DFT results

We ran r2SCAN+rVV10 on C₂H₃O₇PU in P2₁/c, monoclinic and found that its energy per unit area required to peel a layer from the bulk is 32.6 meV/Å^2, its E$_{exfoliation}$ is 55 meV per atom and its monolayer E$_{vac}$ − E$_{VBM}$ is 7.00 eV.
When LiMnBr3 in P21/m is calculated with r2SCAN+U+rVV10, the energy per unit area required to peel a layer from the bulk is 12.2 meV/Å^2, the E$_{exfoliation}$ is 33 meV per atom, the monolayer E$_{vac}$ − E$_{VBM}$ is 7.36 eV and the electron affinity of the monolayer is 3.21 eV.
When LaYTe$_{6}$ in #38 is calculated with r2SCAN+rVV10, the energy per unit area required to peel a layer from the bulk is 22.9 meV/Å^2, the E$_{exfoliation}$ is 55 meV per atom, the monolayer density of states at the Fermi level is 0.20 per eV per atom, the work function of the layer is 5.09 eV and the layer thickness z$_{max}$ − z$_{min}$ from atomic coordinates is 9.35 Å.
We ran r2SCAN+rVV10 on AlHS in #58 and found that its energy per unit area required to peel a layer from the bulk is 14.7 meV/Å^2, its E$_{exfoliation}$ is 43 meV per atom, its monolayer E$_{vac}$ − E$_{VBM}$ is 7.38 eV, its electron affinity of the monolayer is 3.05 eV and its layer thickness z$_{max}$ − z$_{min}$ from atomic coordinates is 4.59 Å.
When SrCaRhSi in #160 is calculated with r2SCAN+rVV10, the energy per unit area required to peel a layer from the bulk is 49.4 meV/Å^2, the E$_{exfoliation}$ is 181 meV per atom, the monolayer density of states at the Fermi level is 0.75 per eV per atom, the vacuum level shift ΔE$_{vac}$ across the layer is 0.32 eV and the net moment μ$_{net}$ of the free-standing layer is 0.34 μB per formula unit.
We ran r2SCAN+rVV10 on BaIr$_{2}$F$_{12}$ in #2 and found that its energy per unit area required to peel a layer from the bulk is 17.5 meV/Å^2, its E$_{exfoliation}$ is 28 meV per atom and its monolayer E$_{vac}$ − E$_{VBM}$ is 8.13 eV.
We ran r2SCAN+rVV10 on KB$_{5}$O$_{6}$(OH)$_{4}$·2H$_{2}$O in #41 and found that its energy per unit area required to peel a layer from the bulk is 32.3 meV/Å^2, its E$_{exfoliation}$ is 60 meV per atom, its E$_{exf}$ (unrelaxed layer) is 40.1 meV/Å^2, its monolayer E$_{vac}$ − E$_{VBM}$ is 6.94 eV and its electron affinity of the monolayer is 1.00 eV.
When LuTe3 in Cmcm is calculated with r2SCAN+rVV10, the energy per unit area required to peel a layer from the bulk is 24.1 meV/Å^2, the E$_{exfoliation}$ is 55 meV per atom, the monolayer density of states at the Fermi level is 0.19 per eV per atom, the work function of the layer is 4.89 eV and the layer thickness z$_{max}$ − z$_{min}$ from atomic coordinates is 8.94 Å.
When GeSSe₃Zr in Cmc2₁ is calculated with r2SCAN+rVV10, the energy per unit area required to peel a layer from the bulk is 21.4 meV/Å^2, the E$_{exfoliation}$ is 69 meV per atom, the monolayer E$_{vac}$ − E$_{VBM}$ is 5.40 eV and the electron affinity of the monolayer is 4.07 eV.
When Ca$_{3}$Pt in #63 is calculated with r2SCAN+rVV10, the energy per unit area required to peel a layer from the bulk is 58.3 meV/Å^2, the E$_{exfoliation}$ is 277 meV per atom, the monolayer density of states at the Fermi level is 0.53 per eV per atom, the work function of the layer is 2.82 eV and the layer thickness z$_{max}$ − z$_{min}$ from atomic coordinates is 4.38 Å.
We ran r2SCAN+rVV10 on SmBrClF in #160 (remark: 4f levels left out) and found that its energy per unit area required to peel a layer from the bulk is 12.1 meV/Å^2, its E$_{exfoliation}$ is 42 meV per atom, its vacuum level shift ΔE$_{vac}$ across the layer is 0.05 eV, its layer thickness z$_{max}$ − z$_{min}$ from atomic coordinates is 3.71 Å and its lattice strain on going from bulk to free-standing monolayer is 0.0 %.
When Y$_{2}$CBr$_{2}$ in #166 is calculated with r2SCAN+rVV10, the energy per unit area required to peel a layer from the bulk is 15.0 meV/Å^2, the E$_{exfoliation}$ is 37 meV per atom, the monolayer E$_{vac}$ − E$_{VBM}$ is 5.88 eV and the electron affinity of the monolayer is 4.70 eV.
When CaSO$_{4}$·2H$_{2}$O in #15 is calculated with r2SCAN+rVV10, the energy per unit area required to peel a layer from the bulk is 38.6 meV/Å^2, the E$_{exfoliation}$ is 51 meV per atom, the E$_{exf}$ (unrelaxed layer) is 49.2 meV/Å^2, the monolayer E$_{vac}$ − E$_{VBM}$ is 7.05 eV and the electron affinity of the monolayer is 1.13 eV.
We ran r2SCAN+rVV10 on Ba$_{4}$InN in #63 and found that its energy per unit area required to peel a layer from the bulk is 32.5 meV/Å^2, its E$_{exfoliation}$ is 118 meV per atom, its exfoliation energy E$_{exf}$ referenced to a more stable stacking sequence is 35.4 meV/Å^2, its monolayer density of states at the Fermi level is 0.68 per eV per atom and its work function of the layer is 2.31 eV.
When RuBrCl5 in C2/c is calculated with r2SCAN+rVV10, the energy per unit area required to peel a layer from the bulk is 13.5 meV/Å^2, the E$_{exfoliation}$ is 65 meV per atom, the monolayer E$_{vac}$ − E$_{VBM}$ is 7.17 eV and the electron affinity of the monolayer is 6.29 eV.
When UHfSe$_{4}$ in #12 is calculated with r2SCAN+rVV10, the energy per unit area required to peel a layer from the bulk is 17.2 meV/Å^2, the E$_{exfoliation}$ is 77 meV per atom, the monolayer density of states at the Fermi level is 0.39 per eV per atom and the work function of the layer is 5.22 eV.
We ran r2SCAN+U+rVV10 on Tl$_{2}$FeCl$_{2}$F$_{2}$ in #12 and found that its energy per unit area required to peel a layer from the bulk is 22.1 meV/Å^2, its E$_{exfoliation}$ is 73 meV per atom and its monolayer E$_{vac}$ − E$_{VBM}$ is 5.30 eV.
We ran r2SCAN+rVV10 on C₆H₆CoNO₃P in P-1, triclinic and found that its energy per unit area required to peel a layer from the bulk is 18.2 meV/Å^2, its E$_{exfoliation}$ is 21 meV per atom, its monolayer E$_{vac}$ − E$_{VBM}$ is 4.19 eV and its electron affinity of the monolayer is 2.32 eV.
When Ga$_{2}$VBr$_{2}$Cl$_{6}$ in #147 is calculated with r2SCAN+U+rVV10, the energy per unit area required to peel a layer from the bulk is 5.1 meV/Å^2, the E$_{exfoliation}$ is 15 meV per atom, the monolayer E$_{vac}$ − E$_{VBM}$ is 6.86 eV, the electron affinity of the monolayer is 3.69 eV and the layer thickness z$_{max}$ − z$_{min}$ from atomic coordinates is 9.06 Å.
We ran r2SCAN+rVV10 on AgSnH2F8 in P-1 and found that its energy per unit area required to peel a layer from the bulk is 16.0 meV/Å^2, its E$_{exfoliation}$ is 43 meV per atom and its monolayer E$_{vac}$ − E$_{VBM}$ is 9.44 eV.
When Ba$_{3}$Ni in #65 is calculated with r2SCAN+rVV10, the energy per unit area required to peel a layer from the bulk is 31.8 meV/Å^2, the E$_{exfoliation}$ is 221 meV per atom, the exfoliation energy E$_{exf}$ referenced to a more stable stacking sequence is 36.6 meV/Å^2, the monolayer density of states at the Fermi level is 0.91 per eV per atom and the work function of the layer is 2.37 eV.
We ran r2SCAN+rVV10 on C$_{2}$H$_{8}$CoMoN$_{2}$O$_{4}$ in #14 and found that its energy per unit area required to peel a layer from the bulk is 14.6 meV/Å^2, its E$_{exfoliation}$ is 14 meV per atom, its monolayer E$_{vac}$ − E$_{VBM}$ is 4.07 eV and its electron affinity of the monolayer is 2.50 eV.
We ran r2SCAN+rVV10 on GeAsSe in #52 and found that its energy per unit area required to peel a layer from the bulk is 17.9 meV/Å^2, its E$_{exfoliation}$ is 77 meV per atom, its monolayer E$_{vac}$ − E$_{VBM}$ is 5.94 eV and its electron affinity of the monolayer is 3.69 eV.
When MgRhF$_{6}$ in #12 is calculated with r2SCAN+rVV10, the energy per unit area required to peel a layer from the bulk is 18.5 meV/Å^2, the E$_{exfoliation}$ is 54 meV per atom, the monolayer E$_{vac}$ − E$_{VBM}$ is 8.51 eV and the electron affinity of the monolayer is 7.95 eV.
When C$_{4}$H$_{10}$CoKN$_{2}$O$_{7}$ in #13 is calculated with r2SCAN+U+rVV10, the energy per unit area required to peel a layer from the bulk is 31.0 meV/Å^2, the E$_{exfoliation}$ is 40 meV per atom, the monolayer E$_{vac}$ − E$_{VBM}$ is 5.21 eV, the electron affinity of the monolayer is 1.33 eV and the layer thickness z$_{max}$ − z$_{min}$ from atomic coordinates is 8.79 Å.
When NaSn$_{2}$As$_{2}$ in #166 is calculated with r2SCAN+rVV10, the energy per unit area required to peel a layer from the bulk is 80.3 meV/Å^2, the E$_{exfoliation}$ is 224 meV per atom, the monolayer density of states at the Fermi level is 0.83 per eV per atom, the work function of the layer is 4.90 eV and the layer thickness z$_{max}$ − z$_{min}$ from atomic coordinates is 6.53 Å.
When LiGeSbF$_{6}$ in #143 is calculated with r2SCAN+rVV10, the energy per unit area required to peel a layer from the bulk is 23.5 meV/Å^2, the E$_{exfoliation}$ is 71 meV per atom, the E$_{exf}$ (unrelaxed layer) is 36.6 meV/Å^2 and the vacuum level shift ΔE$_{vac}$ across the layer is 1.91 eV.
When Mg$_{2}$Ga$_{2}$Se$_{4}$S in #164 is calculated with r2SCAN+rVV10, the energy per unit area required to peel a layer from the bulk is 15.9 meV/Å^2, the E$_{exfoliation}$ is 23 meV per atom, the monolayer E$_{vac}$ − E$_{VBM}$ is 5.30 eV, the electron affinity of the monolayer is 3.92 eV and the layer thickness z$_{max}$ − z$_{min}$ from atomic coordinates is 12.59 Å.
When Ni$_{5}$GaSe$_{2}$ in #139 is calculated with r2SCAN+rVV10, the energy per unit area required to peel a layer from the bulk is 27.1 meV/Å^2, the E$_{exfoliation}$ is 43 meV per atom, the monolayer density of states at the Fermi level is 0.33 per eV per atom, the work function of the layer is 4.96 eV and the layer thickness z$_{max}$ − z$_{min}$ from atomic coordinates is 6.48 Å.
When C$_{8}$H$_{8}$Cu$_{2}$Mo$_{4}$N$_{4}$O$_{13}$ in #2 is calculated with r2SCAN+rVV10, the energy per unit area required to peel a layer from the bulk is 18.9 meV/Å^2, the E$_{exfoliation}$ is 25 meV per atom, the monolayer E$_{vac}$ − E$_{VBM}$ is 4.39 eV and the electron affinity of the monolayer is 3.32 eV.
We ran r2SCAN+rVV10 on phosphorus in #53 and found that its energy per unit area required to peel a layer from the bulk is 18.5 meV/Å^2, its E$_{exfoliation}$ is 68 meV per atom, its exfoliation energy E$_{exf}$ referenced to a more stable stacking sequence is 25.1 meV/Å^2, its monolayer E$_{vac}$ − E$_{VBM}$ is 5.19 eV and its electron affinity of the monolayer is 4.16 eV.
When palladium disulfide in #61 is calculated with r2SCAN+rVV10, the energy per unit area required to peel a layer from the bulk is 26.3 meV/Å^2, the E$_{exfoliation}$ is 134 meV per atom, the monolayer E$_{vac}$ − E$_{VBM}$ is 5.75 eV and the electron affinity of the monolayer is 4.33 eV.